DFT results

AlB2-type uranium disilicide, (11-20) surface, 10.0 Å film; PBEsol+SOC (remark: doubtful: differences from other cells or methods may come from unequal k-meshes, smearings or other settings); net spin moment 0.43 μB per atom
rhombohedral NiGeO3 (space group R-3, rhombohedral), (0001) surface, 13.6 Å film; N12; net spin moment 0.40 μB per atom
orthorhombic NbVO4 (space group Cmm2, orthorhombic); BEEF-vdW; net spin moment 0.31 μB per atom
monoclinic Sn2MnO2Cl2 (space group C2/m, monoclinic), 2D form, 1 layer; DFT (r2SCAN) (remark: not the ground state); net spin moment 0.71 μB per atom
LiRaFeF6 (space group P312), (11-20) surface, 8.0 Å film; HISS; net spin moment 0.56 μB per atom
Al2Ni2Co, (001)-oriented film, about 7 Å thick (on the ordered crystal's own axes), with Cu for the outermost Ni; BLYP; net spin moment 0.04 μB per atom
Fe7Co (space group Fm-3m); HISS; net spin moment 2.64 μB per atom
tetragonal AgCeAs2 (space group P4/nmm, tetragonal), (100) surface, 4.0 Å film; optPBE-vdW; net spin moment 0.16 μB per atom
monoclinic Ni2Fe3Mn2 (space group C2/m, monoclinic); DFT (r2SCAN) (remark: not the ground state); net spin moment 2.20 μB per atom
tetragonal NiCo3 (space group I4/mmm, tetragonal); hybrid DFT (HSE06); net spin moment 1.63 μB per atom
hexagonal Mn3Ge (space group P6_3/mmc, hexagonal), (10-11) surface, 9.0 Å film; HISS; net spin moment 2.43 μB per atom
monoclinic Mn2PtPd2Co4 (space group C2/m, monoclinic); DFT (r2SCAN); net spin moment 1.77 μB per atom
NaCl-type neptunium monoarsenide, (001) surface, 14.3 Å film; PBEsol+SOC; net spin moment 1.66 μB per atom
monoclinic Al3Ag3Co2 (space group Cm, monoclinic), (010) surface, 7.2 Å film; HSE03; net spin moment 0.44 μB per atom
Al2Mo2Ti, (100)-oriented film, about 10 Å thick (on the ordered crystal's own axes), with Co for the outermost Al; DFT (r2SCAN); net spin moment 0.35 μB per atom
FePt2Au (space group R-3m), (11-20) surface, 8.3 Å film; r²SCAN+rVV10; net spin moment 1.01 μB per atom
trigonal PtIrBaO6 (space group P312, trigonal), (11-20) surface, 10.6 Å film; DFT (r2SCAN); net spin moment 0.11 μB per atom
Pt3Fe2V, (110)-oriented film, about 8 Å thick ({110} on the underlying tetragonal axes), with Mn for the outermost Fe; DFT-PBEsol (remark: doubtful); net spin moment 1.10 μB per atom
FeCoNi2 (space group P-3m1), (10-10) surface, 6.4 Å film; DFT-PBEsol; net spin moment 1.44 μB per atom
orthorhombic NiPt2Co (space group Pmm2, orthorhombic), (110) surface, 6.5 Å film; DFT-PBEsol; net spin moment 0.91 μB per atom
CsMnInCl6 (space group P312), (11-20) surface, 9.8 Å film; hybrid DFT (HSE06); net spin moment 0.56 μB per atom
Ni5Ge, (100)-oriented film, about 11 Å thick, with Pd for the outermost Ni; hybrid DFT (HSE06); net spin moment 0.39 μB per atom
tetragonal Co3Ta (space group I4/mmm, tetragonal), (100) surface, 3.6 Å film; BEEF-vdW; net spin moment 0.82 μB per atom
LaCoNiP2 (space group I-4m2); r²SCAN+rVV10; net spin moment 0.34 μB per atom
FeZn2 (space group I4/mmm), (110) surface, 5.5 Å film; DFT-PBEsol; net spin moment 0.77 μB per atom
hexagonal cobaltous oxide (space group P6_3mc, hexagonal), (11-20) surface, 8.6 Å film; DFT-PBEsol (remark: not the ground state); net spin moment 0.83 μB per atom
rhombohedral CuNi2Ru (space group R3m, rhombohedral), (11-20) surface, 5.1 Å film; hybrid DFT (HSE06) (remark: doubtful); net spin moment 0.85 μB per atom
Fe4CoGa2 (space group R-3m); hybrid DFT (HSE06); net spin moment 1.78 μB per atom
Ba2CoN2 (space group C2/m), (010) surface, 5.6 Å film; vdW-DF-cx; net spin moment 0.23 μB per atom
tetragonal Ir2CoFe13 (space group P4/mmm, tetragonal); DFT-PBEsol; net spin moment 2.19 μB per atom
monoclinic VHfO4 (space group P2/c, monoclinic), (010) surface, 15.3 Å film; r²SCAN+D3(BJ)-ATM; net spin moment 0.17 μB per atom
CrPdP, (10-10) film, about 11 Å thick; hybrid DFT (HSE06); net spin moment 1.09 μB per atom